Computed values

Compound & Space group & Method & Bulk resistivity at room temperature [μΩ·cm] \\
\hline
AlGaNi & F$\bar{4}$3m & DFT (PBEsol) & 5.7 \\